Simulation summary

gallium dangling bond back-bonded to three nitrogen atoms near the interface of SiO2 with the (1-100) surface of GaN, 0.7 Å into the GaN from interface 2, total charge 0, reaction: Ga• + H2 → Ga-H + H by RPBE (remark: one path at one site in one model; the end was held apart, and is no minimum; not checked against measurements) -> energy of the final state with respect to the neutral dangling bond plus free H2 1.85 eV